Simulation summary

ordered Hf₀.₅Zr₀.₅O₂ (Pc), W-on-Hf substitution next to a H interstitial, polar orthorhombic phase, Hf and Zr in alternate (001) planes, charge -2, C1 symmetry, local vibrational mode: the 2nd highest of 3 by r2SCAN meta-GGA → kinetic energy distribution (KED) fraction for the H atom in the defect 0.96
zinc-blende AlAs (F4̄3m), Be-on-Al substitution next to an O-on-As substitution, charge 0, C3v symmetry, local vibrational mode: the 7th highest of 7, 2-fold degenerate, in a phonon gap by r2SCAN meta-GGA → fraction of the mode's kinetic energy on an Al atom 1.93 Å from the defect's O (largest fraction among 3 such atoms) 0.15, fractional contribution to the mode's kinetic energy from the 2nd largest contributor of 3 aluminum atoms 1.93 Å from the defect's oxygen 0.15, KE(Al)/KE(mode) for Al at 1.93 Å from defect O (3rd highest ratio of 3 such atoms) 0.15, kinetic energy distribution (KED) fraction for the O atom in the defect 0.13, fraction of the mode's kinetic energy on a nearby As atom (largest contribution among 3 such atoms) 0.05, normalized kinetic energy distribution (KED) weight of the As atom contributing 2nd most to the mode out of 3 nearby 0.05
hexagonal GaN, In-on-Ga substitution next to a Be interstitial, charge +2, Cs symmetry, local vibrational mode: the 3rd highest of 5, in a phonon gap by r2SCAN meta-GGA → kinetic energy distribution (KED) fraction for the Be atom in the defect 0.45, fractional contribution to the kinetic energy of the mode from one nitrogen atom located 1.63 Å from the defect beryllium 0.12, fractional contribution to the kinetic energy of the mode from one nitrogen atom located 1.68 Å from the defect beryllium 0.09, fractional contribution to the kinetic energy of the mode from one nitrogen atom located 1.67 Å from the defect beryllium 0.08, fraction of the mode's kinetic energy on a Ga atom 2.24 Å from the defect's Be atom 0.04, fraction of the mode's kinetic energy on a Ga atom 2.28 Å from the defect's Be atom (larger fraction of 2 such atoms) 0.04
zinc-blende InP (F4̄3m), O-on-P substitution next to a Si-on-In substitution, charge 0, Cs symmetry, local vibrational mode: the 8th highest of 8, in a phonon gap by r2SCAN meta-GGA → kinetic energy distribution (KED) fraction for the Si atom in the defect 0.27, fraction of the mode's kinetic energy on a P atom 2.40 Å from the defect's Si atom 0.26, kinetic energy distribution (KED) fraction for the O atom in the defect 0.16, fractional contribution to the kinetic energy of the mode from one indium atom located 2.27 Å from the defect oxygen 0.06, fraction of the mode's kinetic energy on a P atom 2.30 Å from the defect's Si atom (larger fraction of 2 such atoms) 0.04, fraction of the mode's kinetic energy on a P atom 2.30 Å from the defect's Si atom (smaller fraction of 2 such atoms) 0.04
o-HfO₂ (Pca2₁), O self-interstitial next to the O self-interstitial, charge +2, at a 3-fold site of O, C1 symmetry, local vibrational mode: the 3rd highest of 3, mainly a stretch of O-O by r2SCAN meta-GGA → modal KE fraction (O neighbor, 1.48 Å from defect O) 0.48, share of the mode's kinetic energy (on the O with the 3rd shortest nearest-neighbour distance of the defect's 3) 0.47
diamond-cubic Ge (Fd-3m), B on Ge's site next to interstitial O, at the measured lattice, charge -1, C1 but nearly Cs symmetry, local vibrational mode: the 4th highest of 5, an asymmetric Ge-B-Ge stretch by r2SCAN meta-GGA → kinetic energy distribution (KED) fraction for the B atom in the defect 0.92, fraction of the mode's kinetic energy on a Ge atom 2.18 Å from the defect's B atom (larger fraction of 2 such atoms) 0.03, fraction of the mode's kinetic energy on a Ge atom 2.18 Å from the defect's B atom (smaller fraction of 2 such atoms) 0.03, angular deviation from ⟨110⟩ of the motion of the boron atom in the defect 1 °